{"compound": "low cristobalite (SiO2)", "system": "(001)-oriented surface, slab thickness = 5.3 Å", "method": "SCAN", "computed VBM–CBM gap [eV]": 3.75, "experimental value": "bulk SiO2 (amorphous, fused silica): band gap = 8.9 eV"}
{"compound": "zincblende AlAs(110)", "space_group": "F-43m", "system": "slab thickness = 14.1 Å", "method": "HSE06@PBE", "computed VBM–CBM gap [eV]": 1.46, "experimental value": "bulk AlAs (zincblende, F-43m): band gap = 2.15 eV (300 K, indirect)"}
{"compound": "niobium tungsten silicide NbWSi4", "space_group": "C2/m", "method": "PET-OMat-S (machine-learned potential)", "formation enthalpy [eV per atom]": -0.39}
{"compound": "ordered In0.125Ga0.875Se", "space_group": "P3m1", "system": "neutral missing Ga atom (v_Ga) (site 4 of 7), vs. pure elements, 48 atoms/cell", "method": "DFT-LDA", "remark": "doubtful: it includes the strain energy of another functional's geometry", "defect formation energy [eV]": 2.72}
{"compound": "Ni3Si", "space_group": "Pm-3m", "system": "(111) surface, 10.1 Å film", "method": "GGA-PBE", "work function [eV]": 4.96}
{"compound": "bcc Nb", "system": "Li at a substitutional site (Li_Nb), 1 in every 32 substituted", "method": "DFT-LDA", "ΔE_sub [eV]": 1.33}
{"compound": "orthorhombic Cu2GeSe3", "space_group": "Imm2", "system": "(010) surface, 17.8 Å film", "method": "r²SCAN+rVV10", "remark": "doubtful: it includes the strain energy of another functional's geometry", "specific surface energy [J m-2]": 0.44}
{"compound": "indium aluminum nitride InAl2N3", "space_group": "P3m1", "system": "neutral missing Al atom (v_Al) (site 4 of 4), vs. pure elements, 48 atoms/cell", "method": "PET-OMat-S (machine-learned potential)", "defect formation energy [eV]": 7.76}
{"compound": "potassium yttrium carbide KYC4", "space_group": "C2/m", "method": "DFT-LDA", "mh* (harmonic average over directions) [m0]": 2.696}
{"compound": "titanium molybdenum selenide TiMoSe4", "space_group": "P-6m2", "method": "rev-vdW-DF2", "density of states within about 0.4 eV of the Fermi energy [states/eV per atom]": 0.281}
{"compound": "HfPt2S6", "system": "sheet", "method": "GGA-PBE", "unit-cell parameter a [angstrom]": 6.102, "mean nearest-neighbour distance [angstrom]": 2.431, "vertical distance between the top and bottom atoms [angstrom]": 2.776, "average distance between Pt and its 6 nearest neighbours [angstrom]": 2.415}
{"compound": "trirutile-type MgTa2O6(001)", "system": "slab thickness = 4.6 Å", "method": "GGA-PBE", "remark": "doubtful: it includes the strain energy of another functional's geometry", "specific surface energy [J m-2]": 2.51}